{"formula": "Al replacing Co at the coincident-site interface formed by Si-terminated CoSi2(111) and Ru(0001)", "case": "1 solute per 0.86 nm², 7:13 surface unit cell match, twist angle 5.2°, Ru strain 2% and 2%", "xc": "DFT (r2SCAN)", "remark": "not checked against measurements; an idealized interface, with no sites tried inside the Ru; the conductor would break within itself first", "free-surface segregation energy from a substitutional site in bulk CoSi2 (negative if bound) (solute on the Ru fracture surface) [eV]": -1.61}